DFT results

DFT-PBEsol gives Pb2ZrTiO6 (R3m, No. 160) a formation energy of -2.5 eV per atom.